Computed values

When a nanosheet of monoclinic Bi5SbS4Te5 [Cm, no. 8] (number of layers: 2) is calculated with HSE06+D3(BJ), the mean electron effective mass is 0.13 m_e.
We ran r²SCAN+D3(BJ) on a nanosheet of monoclinic AsSe2 [C2/m, no. 12] (number of layers: 3) and found that its mean electron effective mass is 0.22 m_e.
We ran r2SCAN on tetragonal Ba4SnF10 [I4/m, no. 87] and found that its mean electron effective mass is 1.17 m_e.
When a nanosheet of tetragonal Y2O2BrI [P4mm, no. 99] (number of layers: 2) is calculated with r²SCAN+D3(BJ)-ATM, the mean electron effective mass is 2.54 m_e.
We ran HSE06 on tetragonal Zr2Pt2AlBi [I-42d, no. 122] and found that its mean electron effective mass is 0.66 m_e.
When trigonal LiZr2N3 [P-3m1, no. 164] is calculated with LDA (remark: doubtful), the mean electron effective mass is 0.71 m_e.
We ran r2SCAN on In5P3As2 [C2] and found that its mean electron effective mass is 0.05 m_e.
When monoclinic Hg2SrZnO4 [P2/m, no. 10] is calculated with r2SCAN, the mean electron effective mass is 0.49 m_e.
When cubic CsKLiAlH6 [F-43m, no. 216] is calculated with r2SCAN, the mean electron effective mass is 0.46 m_e.
When rhombohedral Ba2AuO2Br [R-3m, no. 166] is calculated with PBEsol, the mean electron effective mass is 0.62 m_e.
When monoclinic Mg2Zn2Se3Te [Cm, no. 8] is calculated with LDA, the mean electron effective mass is 0.13 m_e.
When a nanosheet of orthorhombic PbSnTe2 [Amm2, no. 38] (number of layers: 2) is calculated with rev-vdW-DF2, the mean electron effective mass is 0.10 m_e.
When trigonal AlSiO3 [P-31m, no. 162] is calculated with rSCAN (remark: doubtful), the mean electron effective mass is 2.39 m_e.
When a nanosheet of monoclinic Sn3Pt2S10 [C2/m, no. 12] (1-layer slab) is calculated with rVV10 (remark: doubtful), the mean electron effective mass is 0.62 m_e.
When CaOBr [C2/m] is calculated with HSE06+D3 (remark: doubtful), the mean electron effective mass is 1.21 m_e.
We ran WC on monoclinic Ga2AlAsSe3 [Cm, no. 8] (remark: doubtful: the gap is so narrow that the bands may be inverted) and found that its mean electron effective mass is 0.09 m_e.